First-principles data

compound & system & functional & remark & Et − Ev (+2/+1), a-In3GaZn2O8 [eV] \\
\hline
missing O atom near the interface of amorphous Al2O3 with amorphous In3GaZn2O8 & 3.9 Å into the amorphous In3GaZn2O8 from interface 1, at a site bonded to 1 Ga + 2 In + 1 Zn & HISS & one site in one model; one charge is only metastable; the glass itself may hold the carrier; the defect moves or rebonds away from this site; not converged with the cell's size; a charge may be bound only by the small cell; a lower structure may be missing; the same calculation in HSE06 missed its lab check & 3.94 \\